RPBE//rev-vdW-DF2 run on the reaction N2O* → NO* + N* on Ir(111) precovered with 1.9 (EtCp) per nm², 1.61 nm² cell (remark: the clean surface's cell may differ in width) finished: energy of the transition state less that on the clean surface, both relative to the gas = 0.31 eV